Calculated properties

Q: What does r2SCAN+rVV10 give for the (010) surface of Cs2NiTe2 (Cmmm) (no spin)?
A: The γ_surf is 0.41 J/m².

Q: What does HSE06 hybrid DFT give for B4 W1 Y1 (Pbam)?
A: The calculated band gap is 0.42 eV.

Task: estimate the r2SCAN meta-GGA result for the (211) surface of Y5Ru3 (P4/ncc) (remark: on (211), C next to Ru and Y, H to Ru).
Answer: dissociative adsorption barrier of gas-phase CH4 (r2SCAN) 0.20 eV, activation barrier E_a for CH4(ads) dissociation calculated with the r2SCAN functional 0.45 eV and transition-state (TS) energy for CH4 splitting at the r2SCAN level 0.20 eV

Task: estimate the DFT (PBEsol) result for Ge8 Pt7 Y16 (Pm).
Answer: atomic volume 22.8 Å3/atom

Task: estimate the r2SCAN meta-GGA result for the Mg3 Ni2(0001) surface (P-3m1) (remark: on (0001), next to Ni).
Answer: final-state energy for H2 dissociation onto adjacent sites (r2SCAN) -0.92 eV

Task: estimate the r2SCAN+rVV10 result for the (101) surface of HgBe4Te5 (C222).
Answer: γ_surf 0.45 J/m²

Task: estimate the G0W0@r2SCAN (with r2SCAN's spin-orbit coupling added) result for H1 La3 O4 Se1 (R-3m).
Answer: calculated direct bandgap E_g,dir (G0W0 with SOC) 4.47 eV and calculated difference between the direct and fundamental band gaps (G0W0+SOC) 0.28 eV

Q: What does HSE06 hybrid DFT give for Na6MgCd8Al8P16 (P1)?
A: The calculated minimum direct band gap is 2.12 eV.

Task: estimate the r2SCAN meta-GGA result for Al2 O4 Sr1 (Fd-3m).
Answer: net magnetization 0.00 μB/atom

Q: What does r2SCAN+rVV10 give for the (0001) surface of Mg2PdGeO6 (R3)?
A: The γ_surf is 1.25 J/m².

Task: estimate the r2SCAN meta-GGA result for the C6 N22 Si6 Zr21(0001) surface (P-3m1).
Answer: E_vac − E_F 3.85 eV

Q: What does HSE06 hybrid DFT give for Cd1 O5 Sn2 (Cmcm)?
A: The calculated band gap is 2.14 eV.

Task: estimate the RPBE result for the B2 Co1 Mo2(211) surface (Immm).
Answer: ΔE_H (RPBE) -0.64 eV, ΔE_N (RPBE) -0.89 eV and DFT-RPBE ΔΔE_ads(H − N) 0.24 eV

Q: What does HSE06 hybrid DFT give for Al1 Bi1 Se3 (Ama2)?
A: The calculated band gap is 2.22 eV.

Q: What does DD-RSH-CAM with spin-orbit coupling give for Ru1 S1 Sb1 (P21/c)?
A: The calculated excess of the smallest direct bandgap over the fundamental bandgap at the DD-RSH-CAM level is 0.19 eV.

Task: estimate the r2SCAN+U result for Mo1 O7 Si2 (Cc).
Answer: formation energy per atom -2.59 eV/atom